Computed values

m-phase Hf₀.₇₅Zr₀.₂₅O₂ with P21/c symmetry, zero stress, one Hf₂₄Zr₈O₆₄ special quasirandom structure (SQS) by r²SCAN+rVV10 => average Bader charge per Hf atom 2.72 e, average Bader charge per Zr atom 2.68 e, average Bader charge per O atom -1.36 e
antipolar orthorhombic (Pbca) HfO2, clamped to the polar phase's (111) plane at +1% biaxial strain, in its own lowest orientation by r²SCAN+rVV10 => average Bader charge per Hf atom 2.73 e, average Bader charge per O atom -1.37 e
antipolar orthorhombic (Pbca) Hf0.5Zr0.5O2, clamped to the polar phase's (111) plane at -2% biaxial strain, in its own lowest orientation, one quasi-random Hf16Zr16O64 cell by r²SCAN+rVV10 => average Bader charge per Hf atom 2.73 e, average Bader charge per Zr atom 2.69 e, average Bader charge per O atom -1.35 e
tetragonal Hf₀.₇₅Zr₀.₂₅O₂ in P42/nmc with non-compensating O vacancies at 3.12% of the O sites, zero stress, one Hf₂₄Zr₈O₆₂ special quasirandom structure (SQS) by r²SCAN+rVV10 => average Bader charge per Hf atom 2.73 e, average Bader charge per Zr atom 2.41 e, average Bader charge per O atom -1.37 e
polar orthorhombic HfO₂ (S.G. 29, Pca21), 3.12% O site vacancies, uncompensated, Hf₃₂O₆₂ cell, film with (001) orientation at +2% equibiaxial strain by r²SCAN+rVV10 => average Bader charge per Hf atom 2.65 e, average Bader charge per O atom -1.37 e
cubic hafnium monocarbide (HfC) [Fm3̄m] by r2SCAN => mean net Bader charge per Hf atom 2.00 e, mean net Bader charge per C atom -2.00 e
tetragonal Hf₀.₇₅Zr₀.₂₅O₂ in P42/nmc with non-compensating O vacancies at 6.25% of the O sites, zero stress, one Hf₂₄Zr₈O₆₀ special quasirandom structure (SQS) by r²SCAN+rVV10 => average Bader charge per Hf atom 2.67 e, average Bader charge per Zr atom 2.28 e, average Bader charge per O atom -1.37 e
monoclinic (P21/c) Hf0.5Zr0.5O2 with uncompensated vacancies on 3.12% of the O sites, clamped to the polar phase's (111) plane at +2% biaxial strain, in its own lowest orientation, one quasi-random Hf16Zr16O62 cell by r²SCAN+rVV10 => average Bader charge per Hf atom 2.72 e, average Bader charge per Zr atom 2.52 e, average Bader charge per O atom -1.35 e
tetragonal-phase HfO₂ (P42/nmc) with substitutional nitrogen on 3.12% of the anion sublattice and 1.56% of oxygen sites left empty as compensating vacancies, constrained to polar-phase (111) (ε_biaxial = +2%), own most stable orientation, Hf₃₂O₆₁N₂ per cell by r²SCAN+rVV10 (remark: the tetragonal cell is distorted, and is tetragonal only on average) => average Bader charge per Hf atom 2.72 e, average Bader charge per O atom -1.37 e, average Bader charge per N atom -1.79 e
monoclinic P21/c phase of Hf₀.₅Zr₀.₅O₂ with 1.56% uncompensated vacancies on the O sublattice, zero stress, one Hf₁₆Zr₁₆O₆₃ special quasirandom structure (SQS) by r²SCAN+rVV10 => average Bader charge per Hf atom 2.72 e, average Bader charge per Zr atom 2.60 e, average Bader charge per O atom -1.35 e
polar orthorhombic (Pca21) Hf0.75Zr0.25O2 with uncompensated vacancies on 4.69% of the O sites, stress-free, one quasi-random Hf24Zr8O61 cell by r²SCAN+rVV10 => average Bader charge per Hf atom 2.68 e, average Bader charge per Zr atom 2.37 e, average Bader charge per O atom -1.37 e
tetragonal (P42/nmc) Hf0.5Zr0.5O2 with uncompensated vacancies on 1.56% of the O sites, clamped to the polar phase's (001) plane at -2% biaxial strain, in its own lowest orientation, one quasi-random Hf16Zr16O63 cell by r²SCAN+rVV10 => average Bader charge per Hf atom 2.73 e, average Bader charge per Zr atom 2.62 e, average Bader charge per O atom -1.36 e
monoclinic (P21/c) Hf0.5Zr0.5O2 with S on 3.12% of the anion sites, zero stress, one Hf₁₆Zr₁₆O₆₂S₂ special quasirandom structure (SQS) by r²SCAN+rVV10 => average Bader charge per Hf atom 2.72 e, average Bader charge per Zr atom 2.66 e, average Bader charge per O atom -1.35 e, average Bader charge per S atom -1.14 e
polar Pca2₁ orthorhombic Hf₀.₂₅Zr₀.₇₅O₂, zero stress, one Zr₂₄Hf₈O₆₄ special quasirandom structure (SQS) by r²SCAN+rVV10 => average Bader charge per Hf atom 2.73 e, average Bader charge per Zr atom 2.69 e, average Bader charge per O atom -1.35 e
tetragonal HfO₂ in P42/nmc with non-compensating O vacancies at 4.69% of the O sites, Hf₃₂O₆₁ periodic cell, no epitaxial constraint, relaxed lattice by r²SCAN+rVV10 => average Bader charge per Hf atom 2.62 e, average Bader charge per O atom -1.38 e
monoclinic (P21/c) Hf0.5Zr0.5O2 with N on 1.56% of the anion sites and F on 1.56% of the anion sites, zero stress, one Hf₁₆Zr₁₆O₆₂NF special quasirandom structure (SQS) by r²SCAN+rVV10 => average Bader charge per Hf atom 2.72 e, average Bader charge per Zr atom 2.68 e, average Bader charge per O atom -1.35 e, average Bader charge per N atom -1.71 e, average Bader charge per F atom -0.81 e